[r²SCAN] interstitial B at the (103)[010] symmetric tilt grain boundary in C11b WSi2, most stable interstitial site, one solute atom per 1.00 nm² (remark: not checked against measurements): segregation energy from an interstitial site in bulk WSi2 (negative if bound) = -1.84 eV
[RPBE] interstitial C at the coincidence interface of tetragonal WSi2(110) with Si-terminated 3C-SiC(111), one solute atom per 0.71 nm², matched at 4:9 surface cells, rotated by 0.2°, SiC strained by -1.7% and -2.5% (remark: not checked against measurements; an idealized interface, with no sites tried inside the SiC): segregation energy from an interstitial site in bulk WSi2 (negative if bound) (most stable site) = -4.04 eV